Simulation summary

Pt₂Ag₄Au₃ (C2/m) by r2SCAN meta-GGA → ⟨q_Bader⟩(Pt) -0.23 e, ⟨q_Bader⟩(Ag) 0.23 e, ⟨q_Bader⟩(Au) -0.15 e
C₂H₃Cd₂N₃O₅S (C2/c) by r2SCAN+rVV10 → ⟨q_Bader⟩(Cd) 1.40 e, ⟨q_Bader⟩(C) 1.06 e, ⟨q_Bader⟩(O) -1.37 e, ⟨q_Bader⟩(N) -0.99 e, ⟨q_Bader⟩(H) 0.28 e, ⟨q_Bader⟩(S) 4.06 e
CsBa2PaS5 (Immm) by r2SCAN+rVV10 → mean Cs Bader volume 40.8 Å³, mean Ba Bader volume 28.6 Å³, mean Pa Bader volume 18.2 Å³, mean S Bader volume 35.2 Å³
Cu₂ZrTe₂Se (C2/m) by r2SCAN meta-GGA → calculated Eg (with SOC) 0.00 eV